{"compound": "TiAg2Sb", "space_group": "P4/mmm", "method": "DFT-HSE06", "lowest optical phonon at the zone centre (negative if imaginary) [cm⁻¹]": 67.46}
{"compound": "TaP (tantalum monophosphide)", "space_group": "Cmcm, #63", "method": "PET-MAD-S 1.6 (machine-learned potential)", "lowest optical phonon at the zone centre (negative if imaginary) [cm⁻¹]": 84.61}